DFT results

DFT-r2SCAN predicts that cuprous oxide (I4$_1$/amd) has a rms displacement at 298 K (Cu, c) of 0.174 Å, a rms displacement at 298 K (Cu, perpendicular to c) of 0.106 Å, a rms displacement at 298 K (O, c) of 0.175 Å and a rms displacement at 298 K (O, perpendicular to c) of 0.086 Å.

r²SCAN+rVV10 predicts that Bi$_2$GeSe$_4$ (R3m) has a volume of 27.3 Å³/atom.

DFT-r2SCAN predicts that KBS$_2$O$_8$ (P4/ncc) has a rms displacement at 298 K (O, c) of 0.116 Å and a rms displacement at 298 K (O, perpendicular to c) of 0.119 Å.

DFT-r2SCAN predicts that Ba$_2$Mg$_7$F$_{18}$ (P$\bar{1}$) has a strongest infrared line of 431 cm-1, a strongest infrared line's intensity of 565 km/mol, a total infrared intensity of 6914 km/mol and a highest polar longitudinal frequency of 618 cm-1.